Crystal & Space group & Method & Remark & B/G & v$_l$ [km/s] & Sound velocity v$_T$ (shear mode) [km/s] & Debye velocity [km/s] & Debye temp. [K] & Minimum lattice thermal conductivity κ$_{min}$ [W/m·K] \\
\hline
monoclinic CuPS$_4$ & C2/c, no. 15 & r2SCAN+rVV10 & - & 2.36 & 3.27 & 1.70 & 1.90 & 196 & 0.45 \\
tetragonal CaMg$_2$Pd$_2$ & P4/mbm, no. 127 & r²SCAN & metallic, and in good metals electrons carry most of the heat & 2.68 & 4.46 & 2.22 & 2.50 & 278 & 0.69 \\
monoclinic Pd$_3$Au$_2$Sn$_2$ & C2/m, no. 12 & r²SCAN & metallic, and in good metals electrons carry most of the heat & 8.30 & 3.28 & 1.06 & 1.20 & 138 & 0.45 \\
orthorhombic Ni$_3$VTe$_2$Se$_2$ & Cmm2, no. 35 & r²SCAN & - & 1.89 & 3.37 & 1.88 & 2.09 & 224 & 0.51 \\
tetragonal Sc$_2$MgNi$_3$ & P4/mmm, no. 123 & r²SCAN & metallic, and in good metals electrons carry most of the heat & 2.30 & 5.59 & 2.93 & 3.28 & 396 & 1.0 \\
Na₂FeU₂(C₂O₄)₆·4H₂O & #2 & r2SCAN+U & - & 2.19 & 4.49 & 2.39 & 2.67 & 357 & 1.0 \\
monoclinic YSe$_3$ & C2, no. 5 & r2SCAN+rVV10 & - & 2.39 & 3.30 & 1.71 & 1.92 & 189 & 0.41 \\
orthorhombic BaLaON & Pca2$_1$, no. 29 & r²SCAN & - & 4.39 & 3.95 & 1.65 & 1.87 & 194 & 0.49 \\